Simulation summary

Compound, System, Method, Remark, Result
quartz-type germania, "point defect Mg_Ge, net spin 4 μB at charge +2 and 3 μB at charge +1, in a metastable form at charge +1", HISS, it has rearranged away from the named sites; the same atoms are lower as another defect; the spin is unsure; such values missed their lab check, "PL FWHM (0 K, electron capture, initial charge +2) 0.57 eV"
amorphous Ga-Zn mixed oxide with a molar Ga-to-Zn ratio of 1:1, "Ga atom (bonded to 4 O; 3.41 Å from the defect) at interstitial H (charge -1; as a hydroxyl; nearest metals Zn at 2.5 Å, Zn at 2.6 Å, Zn at 3.0 Å, Ga at 3.0 Å and Zn at 3.2 Å)", r²SCAN, "not checked against measurements; a learned potential made the glass; metals trap two of the electrons; without the cell's charged background, about 0.2 eV higher per unit of positive charge; with the core hole its sign may differ", initial-state Ga 1s core-level shift (CLS) from the mean Ga binding energy in the defect-free film -0.09 eV; initial-state gallium 1s core-electron binding energy minus that of the same atom without the defect 0.06 eV